## monoclinic Cu2HgGeSTe3 (#8)
PBEsol+D3 results
electronic density of states near the Fermi level (within about 0.2 eV): 0.076 states/eV per atom

## WRu (Pm-3m)
SCAN results
electronic density of states near the Fermi level (within about 0.2 eV): 1.249 states/eV per atom
mean Fermi speed: 4.809 10⁵ m/s
spin polarization near EF: 24.62 %
largest local spin magnetic moment μ_spin: 0.550 μ_B

## TiCo2IrSi5 (P3m1), -0.5% biaxial strain in the (0001) plane
rSCAN results
electronic density of states near the Fermi level (within about 0.2 eV): 0.496 states/eV per atom

## rhombohedral ordered Sn0.4Si0.2Ge0.4 (#160), ε_biax = -1.2% in the (0001) plane
DFT-PBEsol results
electronic density of states near the Fermi level (within about 0.2 eV): 0.137 states/eV per atom
strain energy: 2.895 meV atom⁻¹
average in-plane normal stress (+ tensile, − compressive): -1.420 GPa

## rhombohedral Fe3CoSi4 (#146), ε_biax = +3.6% in the (0001) plane
OFR2 results
electronic density of states near the Fermi level (within about 0.2 eV): 0.551 states/eV per atom
spin polarization near EF: -60.11 %
largest local spin magnetic moment μ_spin: 1.028 μ_B

## orthorhombic WB4 (#71), sheared by +2.25% between the [100] and [010] axes
TM results
electronic density of states near the Fermi level (within about 0.2 eV): 0.084 states/eV per atom
strain energy: 4.050 meV atom⁻¹
tangential stress: 6.803 GPa

## cubic NbMnRhAl (#216)
DFT-PBEsol results
electronic density of states near the Fermi level (within about 0.2 eV): 0.088 states/eV per atom
Voigt–Reuss–Hill shear modulus: 107.1 GPa
Young's modulus (Voigt–Reuss–Hill average): 277.6 GPa
elastic stiffness c11: 377.4 GPa
elastic stiffness c12: 151.0 GPa
elastic stiffness c44: 103.2 GPa

## rhombohedral NbS2 (#166), uniaxial [11-20] strain of -2%
r²SCAN+D3(BJ) results
electronic density of states near the Fermi level (within about 0.2 eV): 0.575 states/eV per atom
mean Fermi speed: 4.590 10⁵ m/s
strain energy: 3.499 meV atom⁻¹
axial stress under uniaxial loading (tensile positive): -2.966 GPa